Computed values

Calculations on triclinic C₁₂H₂₄N₂S₂ [P1̄] with HISS yield a computed smallest valence-to-conduction band gap at the same k-point of 3.489 eV. Calculations on orthorhombic Th₄N₂As₂SO [C222] with HSE yield a computed smallest valence-to-conduction band gap at the same k-point of 0.965 eV and a median of the energy distribution of optical transitions of 4.333 eV.